First-principles data

Compound, Space group, System, Functional, Calculated band gap [eV], measured
zinc aluminate spinel, Fd-3m, -, AM05, 4.13, -
alpha-zirconium, P63/mmc, [11-20] axis strained uniaxially by +2.4%, LDA, 0.00, "unstrained Zr (hexagonal, P63/mmc): band gap = 0 eV (a metal, no gap)"
antifluorite diiridium phosphide, -, -, GGA-PBE, 0.00, -
zinc selenide, -, -, optB88-vdW, 1.14, band gap = 2.7 eV (p-type)
brucite MgH2O2, -, -, HSE06@PBE, 6.37, -
SrGaSiH, P3m1, (0001)-plane biaxial strain: +3.6%, GGA-PBE, 0.21, -
TaWMo, P3m1, -, AM05, 0.00, -
tetragonal PbTiO3, P4mm, -, GW (G0W0@PBEsol), 3.58, -